Calculations on ZnHgCdMgS4 (P3, trigonal) with DFT (PBE) (remark: doubtful: it includes the strain energy of another functional's geometry) yield an enthalpy of mixing ΔH_mix from the P3m1 end members MgCd2ZnS4 and MgHg2ZnS4 of 0.062 meV atom⁻¹.